Computed values

orthorhombic AtCl<sub>3</sub> [Cmc2<sub>1</sub>, orthorhombic] by rVV10 => lattice parameter a 6.520 Å, lattice parameter b 9.494 Å, lattice parameter c 7.965 Å, ρ<sub>calc</sub> 4.261 g/cm³, mean distance to the closest neighbouring atom 2.587 Å, mean nearest-neighbor distance d<sub>NN</sub>(Cl) 2.612 Å
hexagonal SrCuBi [P-6m2, hexagonal], point defect Te<sub>Bi</sub>, 1 in every 8 substituted by r²SCAN => lattice parameter a 4.563 Å, lattice parameter c 4.632 Å, average bond length at the dopant site (3 nearest neighbors) 2.632 Å, relative variation of the volume per atom -0.814 %